Calculated properties

DFT (r2SCAN) gives the (100) surface of CaHfV₂O₈ (space group I4̄m2, #119) (3.5 Å thin film) an ionization potential (IP) of 7.41 eV.
AM05 gives the (101) surface of BaMg2Bi2 (space group I4/mmm) (4.4 Å film) an ionization potential (IP) of 3.52 eV.
DFT (r2SCAN) gives the (100) surface of CuIrS2 (space group P21/m) (11.8 Å film) an ionization potential (IP) of 5.38 eV.
HISS predicts that Sb substituting for Ca in a sheet of CaFAt (1 in 8) (remark: doubtful) has an ionization potential (IP) of 5.61 eV.
HSEsol gives a sheet of WMo3Se4Te4 (space group Cm) (1 layer) (remark: doubtful) an ionization potential (IP) of 5.92 eV.
HSE12 predicts that the (112̄0) surface of dipotassium ditelluride (space group P6₃/mmc, #194) (11.1 Å thin film) has an ionization potential (IP) of 4.25 eV.
hybrid DFT (HSE06) gives the (010) surface of SrAuSbSe3 (space group P21/m) (6.0 Å film) an ionization potential (IP) of 5.13 eV.
hybrid DFT (HSE06) predicts that the (001) surface of silica (space group P2₁/c, #14) (12.3 Å thin film) has an ionization potential (IP) of 9.55 eV. Experimentally, SiO2 (amorphous) has an ionisation energy of 9.4 eV.
HSEsol+SOC gives the (010) surface of LiLa₂SbO₆ (space group P2₁/c, #14) (5.7 Å thin film) an ionization potential (IP) of 6.31 eV.
optB88-vdW gives the (112̄0) surface of ordered Mg₀.₅Cd₀.₂₅Zn₀.₂₅Te (space group R3m, #160) (4.5 Å thin film) an ionization potential (IP) of 5.81 eV.
DFT (r2SCAN) gives the (112̄0) surface of ordered In₀.₅Ga₀.₅P₀.₅Sb₀.₅ (space group P3m1, #156) (8.4 Å thin film) an ionization potential (IP) of 5.04 eV.
hybrid DFT (HSE06) gives a (110)-oriented slab of NaBa₂RuO₆ (thickness ~12 Å, C replacing the outermost O atoms) an ionization potential (IP) of 5.98 eV.
HISS gives the (100) surface of ordered ZnSe₀.₂Te₀.₈ (space group I4̄m2, #119) (8.5 Å thin film) an ionization potential (IP) of 6.04 eV.
DFT (r2SCAN) gives the (11-20) surface of Sn2Ge3Se2Te3 (space group R3m) (6.3 Å film) an ionization potential (IP) of 5.05 eV.
N12 predicts that the (100) surface of copper germanium sulfide (space group Imm2, #44) (5.6 Å thin film) has an ionization potential (IP) of 4.99 eV.
DFT (r2SCAN) gives the (101) surface of lanthanum tantalate (space group I4₁/a, #88) (4.9 Å thin film) an ionization potential (IP) of 7.07 eV.